Crystal  Symmetry  Case  Functional  Remark  Migration barrier (within the (001) plane) [eV]  Upper bound on the migration barrier (in all three dimensions) [eV]  Top of the highest hop in which the guest moves (above the lowest guest-vacancy pair) [eV]
HfB2  P6/mmm  vacancy-mediated Cr diffusion, substitutional on the Hf site, paired with V_Hf  PBEsol on r2SCAN geometries  not checked against measurements; activation energies built on it missed their lab check  5.76  8.93  4.05